Simulation summary

Within HSE06, orthorhombic BaTb2NiO5 (No. 71) (remark: 4f levels left out) is found to have a computed minimum direct band gap of 3.82 eV.